Calculated properties

NiCl2(10-14), top Ni atom (originally bonded to 5 Cl) carrying 1 NMe3, 1.44 nm² surface cell; r2SCAN+rVV10; Bader charge of the Ni atom 1.12 e; total Bader charge of the ligands 0.15 e; outward displacement of the Ni atom 0.37 Å; length of the Ni atom's shortest bond to the surface 2.36 Å; number of the Ni atom's remaining bonds to the surface 5